Al₈As₇Sb (C2), tin replacing arsenic (SnAs) (site 1 of 4), dopant: Sn, 14.3% by r2SCAN => lattice constant a 13.00 Å, lattice constant b 5.897 Å, lattice constant c 11.55 Å, mean distance from the doped site to its 4 nearest neighbours 2.643 Å, change in volume per atom 3.538 %